Calculated properties

| Crystal | Space group | Case | Method | Remark | Result |
|---|---|---|---|---|---|
| α-cristobalite SiO2(101) surface with 4.9 single silanol groups per nm² | - | band of the antisymmetric C-H stretch of CH3 bonded to Si (6 modes per cell) at the reacting site before the step O-SiMe3* + AlMe3 → O-AlMe2* + SiMe4 (earlier: SiMe3(NMe2) binds at O-H and loses NMe2 as HNMe2), supercell cross-section 1.6 nm² | rev-vdW-DF2 | not checked against measurements | out-of-plane IR intensity per cell 14 km/mol |
| bare Ru(0001) substrate | - | ordered monolayer of the phosphonic acid C10H6F17O3P (R-PO(OH)2 → RPO3H* + ½ H2, R = 1H,1H,2H,2H-perfluorodecyl) | BEEF-vdW on rev-vdW-DF2 geometries | not checked against measurements; a small difference, which magnifies errors | differential reaction energy per molecule from 2.27 to 2.65 molecules/nm² (negative = favorable) -3.5 eV; differential reaction energy per molecule from 2.65 to 3.17 molecules/nm² (negative = favorable) -3.0 eV |
| the gas-phase ligand exchange Ti(N(CH3)2)3Cp + Zn(C2H5)2 → Ti(N(CH3)2)2(C2H5)Cp + Zn(N(CH3)2)(C2H5) | - | - | transition-state theory with Eckart tunneling on r2SCAN-D4//ωB97X-D3(BJ) | not checked against measurements; part of the path wasn't followed, so the barrier may be higher | log10 of the bimolecular rate constant in cm³/(molecule·s) at 100 °C (high-pressure limit) -28.6; log10 of the bimolecular rate constant in cm³/(molecule·s) at 200 °C (high-pressure limit) -26.2; log10 of the bimolecular rate constant in cm³/(molecule·s) at 300 °C (high-pressure limit) -24.7; log10 of the bimolecular rate constant in cm³/(molecule·s) at 400 °C (high-pressure limit) -23.6 |
| adsorbate-free Si(001)-(2×1) | - | reaction Si3H8(g) → Si3H7* + H* (dissociative adsorption) at facing atoms of two dimer rows (bare Si and bare Si), periodic surface cell, 2.36 nm² | rev-vdW-DF2//r2SCAN+rVV10 | not checked against measurements | adsorption energy of the reactant before it reacts (negative values mean binding) -0.73 eV; overall reaction energy, from the separated reactants to the product -2.12 eV |
| diffusion of the pair of substitutional Al and a vacancy on Ta sites along the (10-13) twin boundary in WC-type TaN | - | - | RPBE | not checked against measurements; not relaxed in its magnetic state | migration barrier along the easiest direction, referenced to bulk -0.86 eV; migration barrier in the easiest direction minus the bulk's, plus the segregation energy -3.32 eV |
| gaseous TaCl4(OAc) | - | name: (acetato)tetrachlorotantalum | binary-encounter-Bethe (BEB) theory on G0W0 levels//ωB97X-D3(BJ) | not checked against measurements | total electron-impact ionization cross section at 12 eV 0.232 Å²; total electron-impact ionization cross section at 15 eV 2.88 Å²; total electron-impact ionization cross section at 20 eV 8.63 Å²; total electron-impact ionization cross section at 30 eV 16.7 Å²; total electron-impact ionization cross section at 50 eV 23.5 Å²; total electron-impact ionization cross section at 70 eV 25.0 Å² |
| initially unpassivated rhodium (100) surface with hydrogen adsorbed to an areal density of 10.5 atoms/nm² | - | reaction 1/2 H2(g) → H(surface), 1.15 nm^2 surface supercell | r2SCAN+rVV10 | this method missed its lab check; its electronic state is in doubt; r2SCAN+rVV10's magnetism here may be an artefact | avg. reaction energy, zero to current coverage -0.63 eV; mean reaction energy between 7.0 nm⁻² and this coverage -0.60 eV |
| MgZn7Se8 | F-43m, #216 | hydrogen substitutional on selenium (HSe), ordered-alloy host, Wyckoff position 16e, coordinated by 3 Zn and 1 Mg (mean bond length 2.47 Å) | DD-RSH-CAM | this method missed its lab check | highest stable charge state 1 e; lowest stable net charge -1 e |
| In_Si–H complex near the Si(001)/HfO2 interface | - | distance from interface 1 3.0 Å, within Si, upper (001) face adjoining HfO2 | HISS | one site in one model; its depth differs with its charge; not checked against measurements | E_bind of H (isolated-atom reference, positive = stable against loss of the atom), same charge +1 with and without the atom 3.73 eV; hydrogen binding energy referenced to the free atom for a Fermi level at the silicon valence band edge (positive when bound) 3.73 eV; hydrogen binding energy referenced to the free atom for a Fermi level in the middle of the silicon band gap (positive when bound) 2.81 eV; binding energy Eb with respect to a free H atom (EF at the Si CBM, Eb > 0 if bound) 1.40 eV |
| isolated B adatom on W(100) | - | - | PBEsol | not checked against measurements | E_ads (vs. isolated atom, negative = bound) -8.216 eV |
| rhombohedral lanthanum aluminate | R-3c, #167 | hafnium–strontium defect pair (HfAl–SrLa), charge 0, atom: Sr with 12 O at 2.54 to 3.00 Å and 2 Al at 3.18 to 3.24 Å, part of the defect | r2SCAN | - | QTAIM atomic charge of Sr in the ground state 1.60 e |
| amorphous In-Zn oxide (In:Zn = 5:1) | - | O atom (bonded to 3 In and 1 Zn; 2.99 Å from the defect) at interstitial H (charge -1; as H on metal; nearest metals In at 1.9 Å, In at 1.9 Å, In at 3.2 Å, In at 3.2 Å and In at 3.5 Å) | LAK on r2SCAN geometries | such values missed their lab check; a learned potential made the glass; usually not the lowest form at this charge; includes a lasting rearrangement of the glass | electric quadrupole coupling constant C_Q of the O-17 nucleus 2.93 MHz |
| bare Ni(111) substrate | - | ordered monolayer of the phosphonic acid C11H25O4P (R-PO(OH)2 → RPO3H* + ½ H2, R = 11-hydroxyundecyl) | BEEF-vdW on rev-vdW-DF2 geometries | this kind of calculation missed its lab check | grafting density σ with minimum energy per molecule (σ = 3.21, 3.85 or 4.81) 4.81 molecules/nm² |
| oxygen vacancy (V_O) in the vicinity of the Al2O3/GaN(0001) interface | - | 1.1 Å into the amorphous Al2O3 from interface 1, the Ga face, (0001), of GaN against Al2O3, total charge +2, reaction: H in the O vacancy + H on a nearby anion → the vacancy + H2 | r2SCAN + harmonic transition-state theory | one path at one site in one model; only H's modes are counted; no tunnelling; not checked against measurements | factor by which the forward reaction is faster with hydrogen than with deuterium at 125 °C 2.7; factor by which the forward reaction is faster with hydrogen than with deuterium at 400 °C 2.0; hydrogen/deuterium rate ratio of the back reaction at 125 °C 1.6; hydrogen/deuterium rate ratio of the back reaction at 400 °C 1.7 |
| antimony telluride | - | struck Sb lattice atom, tetradymite, 140-atom cell, T = 0 K, lattice relaxed with r2SCAN+rVV10, knock-on atom with 6 Te neighbours, launched along [-1 0.39 0.61 0.14], 19° from pointing straight at a bonded neighbour, 1.0 Å miss distance from the Te atom 2.8 Å ahead | r2SCAN molecular dynamics | - | peak displacement of the struck atom (6.91 eV recoil) 1.37 angstrom; peak displacement of the struck atom (8.29 eV recoil) 1.60 angstrom; peak displacement of the struck atom (9.95 eV recoil) 1.92 angstrom; peak displacement of the struck atom (11.9 eV recoil) 2.30 angstrom; peak displacement of the struck atom (14.3 eV recoil) 3.22 angstrom; peak displacement of the struck atom (17.2 eV recoil) 3.80 angstrom |
| cubic diamond (carbon) | - | magnesium–hydrogen defect pair (Mg_C–H_i), charge 0, spin 1/2, about Cs symmetry, nucleus: C with 4 C at 1.47 to 1.56 Å, 1.47 Å from the atom with the most spin, mean of 2 alike | r2SCAN on HSE06 geometries | - | Voronoi spin population of the atom 0.008 electrons |
| amorphous HfO2 on amorphous InGaZnO4 | - | O atom (bonded to 1 H at 0.96 Å, 1 In at 2.23 Å and 2 Hf at 2.42 to 2.43 Å; bonded to the added H; 0.6 Å into the amorphous InGaZnO4 from the interface) at interstitial H (charge +1; 1.0 Å into the amorphous InGaZnO4 from the interface) in a stack | HSE06 | one small model of the interface | IAO partial charge on O in the ground state -0.79 e |
| Al(C2H5)2Cl adsorbate on the Al/Co-terminated CoAl(110) facet | - | - | rev-vdW-DF2 | this method missed its lab check on binding energies | free energy of adsorption with harmonic vibrational contributions at 300 °C and 10 Pa -0.16 eV; free energy of adsorption with harmonic vibrational contributions at 400 °C and 10 Pa 0.12 eV |
| SiH2Cl2* on Mo3Si(110) (Si-terminated) with 5.9 I per nm² pre-adsorbed | - | cell cross-section 1.35 nm^2 | r2SCAN+rVV10//rev-vdW-DF2 | the same calculation in rev-vdW-DF2 missed its lab check on clean surfaces; an adsorbed state may be short-lived | adsorbate binding energy (negative = attractive) -0.29 eV |
| a-GaZnO (Ga:Zn = 1:5) | - | O atom (bonded to 1 Ga and 3 Zn; 3.17 Å from the defect) at an O vacancy holding one H (charge +1; as H on metal; the missing O was bonded to 1 Ga and 3 Zn; nearest metals Ga at 1.7 Å, Zn at 2.0 Å, Zn at 2.3 Å, Zn at 2.4 Å and Zn at 3.4 Å) | r2SCAN | not checked against measurements; a learned potential made the glass; without the cell's charged background, about 0.2 eV higher per unit of positive charge; with the core hole its sign may differ | O 1s XPS binding energy shift (initial-state approximation) referenced to the mean of all O sites in the defect-free film 0.20 eV; initial-state oxygen 1s core-electron binding energy minus that of the same atom without the defect 0.07 eV |
| TaC | Fm-3m | Sb migration by the vacancy mechanism, on Ta's site, paired with a vacancy of Ta | r2SCAN | - | Bader charge on Sb at the saddle point 1.63 e; Sb magnetic moment at the saddle point 0 μ_B; transition-state relaxation volume 11.2 Å3; minimum Sb-C distance at the transition state 2.08 angstrom; minimum Sb-Ta distance at the transition state 2.58 angstrom |
| HfCp(NMe2)3 adsorbed on bare wurtzite ZnO(10-10) | - | coverage 0.54 per nm², intact | rev-vdW-DF2//r2SCAN+rVV10 | not checked against measurements; partly dissociated, with a bond stretched by over 18% | electronic adsorption energy ΔE_ads, exothermic negative -2.46 eV |
| amorphous In-Ga-Zn oxide (In:Ga:Zn = 2:1:3) | - | In atom (bonded to 6 O; 2.82 Å from the defect) at two interstitial H from a split H2 (charge 0; as one H on metal and a hydroxyl; the metals nearest to either H are Zn at 1.7 Å, Zn at 1.8 Å, Zn at 2.2 Å, In at 2.6 Å and In at 2.8 Å) | HSE06 on r2SCAN geometries | such values missed their lab check, which had only other elements; a learned potential made the glass | quadrupole coupling constant C_Q of ¹¹⁵In -395 MHz |
| Zr diffusion along the coincidence interface of Rh(111) with O-terminated α-quartz SiO2(0001) | - | 13:4 heterointerface supercell, azimuthal angle 13.9°, misfit strain of -1.5% and -1.5% accommodated in SiO2 | PBEsol | the same calculation in r2SCAN missed its lab check; an idealized interface; metastable, as the host can rebuild around the defect | migration barrier of the Zr_Rh–V_Rh complex in the [-101] direction 2.33 eV; migration barrier of the Zr_Rh–V_Rh complex in the [1-21] direction 2.33 eV; activation energy for migration of the Zr interstitial or interstitialcy along [-101] 1.96 eV; activation energy for migration of the Zr interstitial or interstitialcy along [1-21] 1.96 eV |
| adsorbed Zn(C2H5)F on Pt(111) | - | - | rev-vdW-DF2 | this method missed its lab check on binding energies | free energy of adsorption with harmonic vibrational contributions at 200 °C and 10 Pa 0.05 eV; free energy of adsorption with harmonic vibrational contributions at 300 °C and 10 Pa 0.29 eV; free energy of adsorption with harmonic vibrational contributions at 400 °C and 10 Pa 0.53 eV |
| a-InGaZnO (In:Ga:Zn = 1:3:2) | - | O atom (bonded to 1 In, 1 Ga and 1 Zn; 2.86 Å from the defect) at an O vacancy (charge 0; the missing O was bonded to 2 Ga and 1 Zn; nearest metals Ga at 1.5 Å, Ga at 1.6 Å, Zn at 1.9 Å, Ga at 3.5 Å and Zn at 3.5 Å) | r2SCAN | such values missed their lab check; a learned potential made the glass | electric quadrupole coupling constant C_Q of the O-17 nucleus -3.21 MHz; quadrupolar asymmetry 0.85 |
| an extra Sb atom in amorphous Ta4N5 | - | relaxed from the largest voids, mean over sites | RPBE on r2SCAN geometries | the same calculation in r2SCAN missed its lab check; a learned potential made the glass; single hops understate the barrier to diffusion | lowest single-hop migration barrier 2.54 eV |
| monoclinic HfO2 | P21/c | C on O's site next to Ti on Hf's site, charge -1, spin 1/2, on the O site with 4 Hf at a mean 2.20 Å, about C1 symmetry, nucleus: Ti with 6 O at 1.93 to 2.36 Å and 1 C at 1.98 Å, part of the defect, 1.98 Å from the atom with the most spin | r2SCAN on HSE06 geometries | transition-metal guests' couplings missed their lab check; this charge is never the stable one; much of the isotropic part may be the PAW potential's error; the orbital term is left out, and may be large; in a test radical the isotropic part was over 25% off the all-electron value | A_iso(⁴⁷Ti) 4.89 MHz |
| ZnI(a) → Zn(a) + I(a) dissociation step on the Mo(110) facet | - | - | r2SCAN+rVV10//rev-vdW-DF2 | the same calculation in rev-vdW-DF2 missed its lab check; a bond is so stretched that an adsorbate may be little more than its pieces | barrier height from the adsorbed reactant to the transition state 0.03 eV |
| bare hexagonal La2O3(0001) | - | O atom (in CHO2; bonded to C, and to La of the surface; accepting an H bond from O) of reacted HCOOH (split into CHO2 (on La) and H (on O)), coverage 0.83 per nm² | r2SCAN+rVV10 | other products may be lower | O–C bond length 1.25 angstrom; O–La bond length to the surface 2.54 angstrom; H···A contact length of the accepted hydrogen bond (D = O) 2.23 angstrom; vertical position with respect to the top non-H surface atom prior to adsorption 1.9 angstrom |
| a-InGaZnO (In:Ga:Zn = 3:1:1) | - | O atom (of a hydroxyl; neighbours In at 2.10 Å (which has 6 O), In at 2.11 Å (5 O), In at 2.25 Å (6 O); H at 0.991 Å; 0.99 Å from the defect) at interstitial H (charge +1; as a hydroxyl; nearest metals In at 2.3 Å, In at 2.6 Å, In at 2.7 Å, In at 2.9 Å and In at 3.3 Å) | r2SCAN with half a core hole | such values missed their lab check; a learned potential made the glass; includes a lasting rearrangement of the glass | oxygen K-edge absorption threshold shift ΔE relative to the same atom in the absence of the defect 2.41 eV; O K-edge XANES centroid shift (same atom, with defect minus without) 1.59 eV |
| C_O-H complex near the a-SiO2/a-InGaZnO4 interface | - | in the amorphous InGaZnO4, 6.4 Å away from interface 2 | HSE06 | one site in one model; its depth differs with its charge | net magnetic moment (spin only) in charge state +3 0.00 μ_B |